Ca2ScIr7P3 in Cm, 193Ir Mössbauer spectroscopy by r2SCAN -> mean IS (vs. metallic Ir) 0.15 mm/s
Hf2NiIr3Si4 in P-4m2, 193Ir Mössbauer spectroscopy by r2SCAN -> mean IS (vs. metallic Ir) 0.89 mm/s
Sc4RhIr3 in I4/mmm, 193Ir Mössbauer spectroscopy by r2SCAN -> mean IS (vs. metallic Ir) 1.21 mm/s
Ti2Ir2BiSb in Pm, 193Ir Mössbauer spectroscopy by r2SCAN -> mean IS (vs. metallic Ir) 0.48 mm/s